amorphous Al68Zr20Y12 oxide was studied in r2SCAN (remark: a learned potential made the glass), where its DC dielectric constant equals 12.173.

Within r2SCAN, a-Ge–As–Te–Se (43 at.% Ge, 9 at.% As, 25 at.% Te and 23 at.% Se) (remark: a learned potential made the glass) is found to have a DC dielectric constant of 23.084.

Within r2SCAN, amorphous Hf67La33 oxynitride with 36% N (remark: a learned potential made the glass) is found to have a DC dielectric constant of 24.488.

Within r2SCAN, amorphous hafnium silicon aluminum oxide (Si/(Hf+Si+Al) = 0.39, Al/(Hf+Si+Al) = 0.14) (remark: a learned potential made the glass) is found to have a DC dielectric constant of 10.511.

amorphous aluminum calcium germanium oxide (Ca/(Al+Ca+Ge) = 0.25, Ge/(Al+Ca+Ge) = 0.19) was studied in r2SCAN (remark: a learned potential made the glass), where its DC dielectric constant equals 9.063.

amorphous aluminum silicon yttrium oxide (Si/(Al+Si+Y) = 0.21, Y/(Al+Si+Y) = 0.12) was studied in r2SCAN (remark: a learned potential made the glass), where its DC dielectric constant equals 8.427.

Within r2SCAN, a-SiAlZrON (27.5 at.% Si, 8.6 at.% Al, 3.1 at.% Zr, 34 at.% O and 26.7 at.% N) (remark: a learned potential made the glass) is found to have a DC dielectric constant of 8.338.

amorphous silicon lanthanum aluminum oxide (La/(Si+La+Al) = 0.34, Al/(Si+La+Al) = 0.24) was studied in r2SCAN (remark: a learned potential made the glass), where its DC dielectric constant equals 11.312.

a-HfYON (25.5 at.% Hf, 13.1 at.% Y, 43 at.% O and 18.4 at.% N) was studied in r2SCAN (remark: a learned potential made the glass), where its DC dielectric constant equals 21.202.

Within r2SCAN, a-SiCaAlON (30 at.% Si, 5.7 at.% Ca, 2.3 at.% Al, 47.7 at.% O and 14.3 at.% N) (remark: a learned potential made the glass) is found to have a DC dielectric constant of 6.619.

amorphous germanium silicon aluminum oxide (Si/(Ge+Si+Al) = 0.17, Al/(Ge+Si+Al) = 0.15) was studied in r2SCAN (remark: a learned potential made the glass), where its DC dielectric constant equals 5.464.

a-NaSiO (atomic ratio Na:Si:O = 22.2:22.2:55.6) was studied in r2SCAN (remark: a learned potential made the glass), where its total (electronic + ionic) dielectric constant equals 5.89 and its high-frequency dielectric constant equals 2.27.

Within r2SCAN, a-In–Ge–Sb–Te (12 at.% In, 11 at.% Ge, 18 at.% Sb and 59 at.% Te) (remark: a learned potential made the glass) is found to have a DC dielectric constant of 40.572.

Within r2SCAN, amorphous tantalum titanium oxide (Ti/(Ta+Ti) = 0.09) (remark: a learned potential made the glass) is found to have a DC dielectric constant of 20.394.

Within r2SCAN, amorphous niobium tantalum titanium tellurium oxide (Nb/(Nb+Ta+Ti+Te) = 0.29, Ta/(Nb+Ta+Ti+Te) = 0.26, Ti/(Nb+Ta+Ti+Te) = 0.14) (remark: a learned potential made the glass) is found to have a DC dielectric constant of 19.997.

amorphous In64Zn21Ga9Sn6 oxide was studied in r2SCAN (remark: a learned potential made the glass), where its DC dielectric constant equals 14.716.

Within r2SCAN, amorphous Ta56Zr44 oxide (remark: a learned potential made the glass) is found to have a DC dielectric constant of 21.644.

Within r2SCAN, amorphous Hf71Mg16Ti13 oxide (remark: a learned potential made the glass) is found to have a DC dielectric constant of 20.795.

amorphous Ta67Ti13Ge12Hf8 oxide was studied in r2SCAN (remark: a learned potential made the glass), where its DC dielectric constant equals 19.085.

a-SiLaON (28.4 at.% Si, 8 at.% La, 53.5 at.% O and 10.2 at.% N) was studied in r2SCAN (remark: a learned potential made the glass), where its DC dielectric constant equals 8.477.

Within r2SCAN, a-As–Sb–Se (19 at.% As, 31 at.% Sb and 50 at.% Se) (remark: a learned potential made the glass) is found to have a DC dielectric constant of 29.018.

amorphous Ge33Te67 was studied in r2SCAN (remark: a learned potential made the glass), where its DC dielectric constant equals 27.484.

amorphous zinc tin tungsten oxide (Sn/(Zn+Sn+W) = 0.34, W/(Zn+Sn+W) = 0.1) was studied in r2SCAN (remark: a learned potential made the glass), where its DC dielectric constant equals 16.651.

amorphous Hf56Ta27Al17 oxide was studied in r2SCAN (remark: a learned potential made the glass), where its DC dielectric constant equals 15.441.